When ordered Mg0.5Cd0.25Zn0.25S (space group P3m1, trigonal) (biaxial ε∥ = +2.4%, (0001) plane) is calculated with GGA-PBEsol, the hole mass (harmonic mean over directions) is 0.640 m_e, the energy relative to the unstrained cell is 7.808 meV/atom and the mean in-plane stress, positive in tension is 2.399 GPa.

When InSnCrF6 (space group P3, trigonal) is calculated with rVV10 (remark: doubtful), the hole mass (harmonic mean over directions) is 6.309 m_e.

We ran GGA-PBEsol on SrCdSSe (space group R3m, rhombohedral) (remark: doubtful) and found that its hole mass (harmonic mean over directions) is 0.476 m_e.

We ran r²SCAN+D3(BJ) on C2H4P4 (space group Cc, monoclinic) and found that its hole mass (harmonic mean over directions) is 1.134 m_e.

We ran DFT-LDA on SnB2O3F2 (space group P31m, trigonal) and found that its hole mass (harmonic mean over directions) is 1.596 m_e, its shear modulus (Hill average) is 68.06 GPa, its Young's modulus (Hill average) is 165.1 GPa, its elastic constant C11 is 269.3 GPa and its elastic constant C12 is 75.01 GPa.

When SnCl3F3Si (space group C2/m) is calculated with r²SCAN+D3(BJ) (remark: doubtful), the hole mass (harmonic mean over directions) is 2.672 m_e.

When C4H12F4O2Se2Sn2 (space group P-1, triclinic) is calculated with vdW-DF3-opt1, the hole mass (harmonic mean over directions) is 2.281 m_e.

When boron subarsenide (B6As) (+0.75% shear, axes [0001] and [11-20]) is calculated with MS2, the hole mass (harmonic mean over directions) is 0.578 m_e, the energy relative to the unstrained cell is 0.304 meV/atom and the shear stress is 1.408 GPa.